| compound | symmetry | functional | real part of the dielectric function at 633 nm | dielectric loss factor ε″ at 633 nm wavelength |
|---|---|---|---|---|
| Y2Ni4ZnSi3 | P-4m2 | DFT-r2SCAN | -2.8 | 14 |
| Y3TaPd12 | P4/mmm | DFT-r2SCAN | 13 | 31 |
| Y3Au4Al7 | No. 12 | DFT-r2SCAN | -4.6 | 21 |
| Hf6Ru5Rh | No. 71 | DFT-r2SCAN | 3.2 | 19 |
| NiCu | No. 65 | DFT-r2SCAN | -11 | 19 |
| Sr3MgPt8 | R3m | DFT-r2SCAN | -6.8 | 19 |
| ScMg3In | No. 160 | DFT-r2SCAN | -8.9 | 23 |
| AuSb2P | No. 8 | DFT-r2SCAN | -13 | 25 |
| Ca3Pd3Ga8 | No. 71 | DFT-r2SCAN | -3.1 | 24 |
| ScPt2Cu | I4/mmm | DFT-r2SCAN | 2.9 | 27 |
| CaHfRh2 | No. 123 | DFT-r2SCAN | -3.2 | 11 |
| MgPd2Ga2 | No. 15 | DFT-r2SCAN | -8.1 | 14 |
| La4Mg | No. 139 | DFT-r2SCAN | -7.8 | 22 |
| Nb4Mo11B20 | No. 71 | DFT-r2SCAN | -15 | 22 |
| Zr3NiO | Cmcm | DFT-r2SCAN | -1.8 | 23 |
| Hf2ZrSnN | Cmcm | DFT-r2SCAN | 0.50 | 17 |